1. uncovered InAs(110), band of the rock of CH3 bonded to Si (mixed with the antisymmetric Si-C stretch of CH3 bonded to Si; the 2nd highest in wavenumber of 3 such; 2 modes per cell) at the reacting site after the step SiMe3(NMe2) → SiMe3* + NMe2*, 1.6 nm² surface cell: rev-vdW-DF2 (remark: the product may have lower forms) harmonic band position averaged over modes with intensities as weights 735 cm^-1